Rb₂HCl in P4/mmm by r2SCAN → volume 33 Å³/atom
Na₆CrFeSi₂C₂O₁₄ in Pm by MACE-MPA-0 (machine-learned potential) (remark: not the ground state) → volume 12 Å³/atom